Computed values

Calculations on an In atom (neighbours O at 2.10, 2.14, 2.27 and 2.44 Å; H at 1.78 Å; nearest metal Ga at 3.27 Å; 1.78 Å from the defect) at an O vacancy holding one H (charge -1; as H on metal; the missing O was bonded to 3 In; nearest metals In at 2.0 Å, In at 2.6 Å, In at 2.9 Å, Zn at 3.1 Å and In at 3.6 Å) in amorphous InGaZnO4 with a low mass density of 4.75 g cm⁻³ with r2SCAN meta-GGA (remark: not checked against measurements; a learned potential made the glass; metals trap two of the electrons, and in HSE06 such forms are almost never as stable as charge +1; without the cell's charged background, about 0.2 eV higher per unit of positive charge; with the core hole its sign may differ) yield an initial-state In 1s binding-energy shift (relative to its element's mean in the defect-free film) of 0.57 eV and an initial-state In 1s binding-energy shift (relative to the same atom without the defect) of 0.59 eV.
With transition-state theory on ωB97M-V//r²SCAN+rVV10, we obtain for the reaction Mo(CO)6 → Mo(CO)5* + CO at a full inhibitor layer of HCOOH (bound by HCOOH + OH* → CHO2* + H2O; 4.1 per nm²), less one molecule per cell, on non-crystalline SiO2 with 4.1 surface OH groups per square nanometer (A = 1.45 nm², P = 10 Pa) (remark: not checked against measurements; one patch of a glass that a learned potential made; the slab has a lower form; with estimated vibrations) a log10 of the net rate per site in s⁻¹, ignoring competing reactions (150 °C) of -10.6, a log10 of the net rate per site in s⁻¹, ignoring competing reactions (250 °C) of -8.5 and a log10 of the net rate per site in s⁻¹, ignoring competing reactions (350 °C) of -7.0.